DFT results

When rhombohedral magnesium mercury sulfide Mg$_{4}$HgS$_{5}$(11$\bar{2}$0) (R3m, rhombohedral) is calculated with band alignment in G0W0 (on r2SCAN's bands), the G0W0 ionization potential of the most stable surface is 6.73 eV and the EA (G0W0) is 4.00 eV.
We ran band alignment in G0W0 (on r2SCAN's bands) on the (110) surface of MgGa2SiN4 (I-42m) (remark: from the mean of two faces 0.9 eV apart) and found that its G0W0 ionization potential of the most stable surface is 7.28 eV and its G0W0 electron affinity of the most stable surface is 2.60 eV.
We ran band alignment in G0W0 (on r2SCAN's bands) on a (01$\bar{1}$1)-oriented surface of trigonal lutetium oxysulfide (Lu$_{2}$O$_{2}$S) (P$\bar{3}$m1, trigonal) and found that its G0W0 ionization potential of the most stable surface is 6.84 eV and its EA (G0W0) is 2.07 eV.
When monoclinic Cs$_{2}$SHI(001) (P2$_{1}$/m, monoclinic) is calculated with band alignment in G0W0 (on r2SCAN's bands) (remark: about 0.5 eV less on a face of like energy), the G0W0 ionization potential of the most stable surface is 6.77 eV and the EA (G0W0) is 0.81 eV.
When orthorhombic HfTeSe$_{4}$(010) (Cmc2$_{1}$, orthorhombic) is calculated with band alignment in G0W0 (on r2SCAN's bands), the G0W0 ionization potential of the most stable surface is 5.57 eV and the EA (G0W0) is 4.78 eV.
When trigonal V$_{2}$ScK$_{2}$RbO$_{8}$(0001) (P$\bar{3}$m1, trigonal) is calculated with band alignment in G0W0 (on r2SCAN's bands), the G0W0 ionization potential of the most stable surface is 7.36 eV and the G0W0 electron affinity of the most stable surface is 1.70 eV.
We ran band alignment in G0W0 (on r2SCAN's bands) on tetragonal Sc$_{3}$Si$_{6}$N$_{11}$(110) (P4bm, tetragonal) (remark: the crystal distorts in a learned potential) and found that its G0W0 ionization potential of the most stable surface is 5.29 eV and its EA (G0W0) is 1.04 eV.
We ran band alignment in G0W0 (on r2SCAN's bands) on orthorhombic potassium lithium bismuth sulfide KLiBi$_{2}$S$_{4}$(001) (Cmcm, orthorhombic) and found that its G0W0 ionization potential of the most stable surface is 4.94 eV and its G0W0 electron affinity of the most stable surface is 3.28 eV.